bare anatase TiO2(101), ordered monolayer of the thiol C7H8S (R-SH → RS* + H*, R = benzyl, H* on a surface anion) by optB88-vdW on rev-vdW-DF2 geometries (remark: this kind of calculation missed its lab check; at one density or more, protons moved, so the layer isn't quite the equation's product) => packing density with the lowest energy per molecule (out of 2.58, 3.45 and 5.17) 2.58 molecules/nm²
bare Pt(111), ordered monolayer of the alcohol C4H10O (R-OH → RO* + ½ H2, R = butyl) by r²SCAN+rVV10 on rev-vdW-DF2 geometries (remark: this kind of calculation missed its lab check) => packing density with the lowest energy per molecule (out of 3.75, 4.28 and 5) 3.75 molecules/nm²
bare Rh(111), ordered monolayer of the thiol C11H22S (R-SH → RS* + ½ H2, R = undec-10-enyl) by optB88-vdW on rev-vdW-DF2 geometries (remark: this kind of calculation missed its lab check) => packing density with the lowest energy per molecule (out of 4.02, 4.6 and 5.36) 4.02 molecules/nm²
bare Al(111), ordered monolayer of the carboxylic acid C19H38O2 (R-COOH → RCOO* + ½ H2, R = octadecyl) by r²SCAN+rVV10 on rev-vdW-DF2 geometries (remark: this kind of calculation missed its lab check) => packing density with the lowest energy per molecule (out of 3.63, 4.15 and 4.84) 4.15 molecules/nm²
pristine Ag(111), ordered monolayer of the phosphonic acid C6H7O3P (R-PO(OH)2 → RPO3H* + ½ H2, R = phenyl) by r²SCAN+rVV10 on rev-vdW-DF2 geometries (remark: this kind of calculation missed its lab check) => packing density with the lowest energy per molecule (out of 3.47, 3.97 and 4.63) 4.63 molecules/nm²
pristine Mo(110), ordered monolayer of the thiol C6H6S (R-SH → RS* + ½ H2, R = phenyl) by BEEF-vdW on rev-vdW-DF2 geometries (remark: this kind of calculation missed its lab check; at one density or more, a ring has leant over, and binds through its carbons) => packing density with the lowest energy per molecule (out of 3.58, 4.09 and 4.77) 4.77 molecules/nm²